Computed values

Pd2PtGa (space group P4/mbm) by DFT-r2SCAN -> abs. cross section per particle volume (small sphere in water, 400–700 nm) 14 μm²/μm³, abs. cross section per particle volume (small sphere in water, 700–1350 nm) 4.3 μm²/μm³
Hf3TiO8 (space group P-1) by DFT-r2SCAN -> bulk modulus K 191 GPa
Gd2ThMg (space group P4/mmm) by DFT-r2SCAN -> Gd 5d PDOS at EF (states/eV/Gd atom) 0.63, Gd 4f PDOS at EF (states/eV/Gd atom) 0.029, Th 6d PDOS at EF (states/eV/Th atom) 0.62, Th 5f PDOS at EF (states/eV/Th atom) 0.24
LiMgIrO4 (space group Imma) by DFT-HSE06 -> largest unsigned sphere-projected magnetic moment among iridium sites 0.88 Bohr magnetons, largest unsigned sphere-projected magnetic moment among oxygen sites 0.25 Bohr magnetons